First-principles data

## α-cristobalite SiO2 (101) with a trimethylsiloxy grafting density of 2.4 nm⁻² and a surface OH density of 2.4 nm⁻², O atom (in O2; bonded to O, and to Si of the surface) of reacted O2 (turned into CH3O2 (with CH3 from the slab, on Si)), adsorbed at an areal density of 0.61/nm²
r2SCAN ΔSCF on r2SCAN+rVV10 geometries results
remark: not checked against measurements; one of several forms of this termination; other products may be lower; less sure, as electrons probably drifted into a level that the hole pulls down
core-level O 1s binding-energy shift (relative to O bonded to 2 H in gaseous H2O): -1.95 eV
final-state (screening) part of the O 1s shift (relative to O bonded to 2 H in gaseous H2O): -3.03 eV

## Pca2₁ Hf0.5Zr0.5O2 with 9.38% Mn on cation sites, compensated by vacancies on 4.69% of O sites, zero external stress, random alloy modelled by one Zr15Hf14Mn3O61 SQS
DFT (LDA) results
remark: the gap is narrow, which makes responses unsure
mean static permittivity (at fixed strain): 25.4
static permittivity along the long axis a (at fixed strain): 21.0
static permittivity along b (at fixed strain): 25.6
static permittivity along the polar axis c (at fixed strain): 29.4

## As-substituted Si3Ge (P-4m2, 12.5% of the Ge sublattice, dopant concentration 1.5×10²¹ cm⁻³), ordered alloy, neutral dopants in a periodic supercell, undoped r2SCAN lattice parameters, without SOC
TASK on r2SCAN geometries results
remark: not checked against measurements
energy of the conduction valley at 0.33 of the way from Γ to Z relative to the band edge (undoped host): 0.254 eV
change on doping in the energy of the conduction valley at 0.33 of the way from Γ to Z relative to the band edge: 0.115 eV

## Ti(CH3)2Cp2 adsorbed on Si-terminated C49-TiSi2(021) (axes a < c < b)
RPBE//rev-vdW-DF2 results
remark: the same calculation in rev-vdW-DF2 missed its lab check
adsorption energy (negative if bound): 0.00 eV
formation energy (against Ti(s), CH4(g) and H2(g)): 13.33 eV

## amorphous Al2O3 with 7.2×10¹⁴ OH/cm², Mo(CO)6 adsorbed on a full inhibitor layer of HCOOH (bound by HCOOH + OH* → CHO2* + H2O; 4.5 per nm²), surface cell area 1.11 nm², p = 10 Pa
transition-state theory on optB88-vdW//r2SCAN+rVV10 results
remark: not checked against measurements; one patch of a glass that a learned potential made; the slab has a lower form; with estimated vibrations
log10 of the equilibrium fractional coverage by the intact molecule, ignoring reactions (250 °C): -6.1

## reaction Ti(N(CH3)2)2Cl2* → Ti(N(CH3)2)Cl2* + N(CH3)2* on N/Ti-terminated TiN(100)
rev-vdW-DF2 results
Ti-N distance in the transition state (breaking bond): 3.59 Å
magnitude of the transition state's imaginary frequency (rigid slab): 94 cm-1
net Bader charge on the adsorbate in the transition state: -0.85 e
zero-point correction to the forward barrier: -0.06 eV

## gas-phase dissociation SiMe2(OSiMe3)2⁺ → SiMe2(OSiMe3)⁺ + OSiMe3, parent molecule: octamethyltrisiloxane
ωB97M-V//ωB97X-D3(BJ) results
remark: not checked against measurements
dissociation energy at 0 K: 2.81 eV

## reaction Sc(C2H5)Cp2* → ScCp2* + C2H5* on Al/Sc-terminated Al3Sc(111)
harmonic transition-state theory on r2SCAN+rVV10//rev-vdW-DF2 results
remark: the same calculation in rev-vdW-DF2 missed its lab check on barriers; the saddle has no imaginary mode on a rigid slab
log10 of the forward rate constant in s⁻¹ (200 °C): 12.7
log10 of the forward rate constant in s⁻¹ (300 °C): 12.7
log10 of the forward rate constant in s⁻¹ (400 °C): 12.7
log10 of the backward rate constant in s⁻¹ (300 °C, per site at unit coverages): 7.5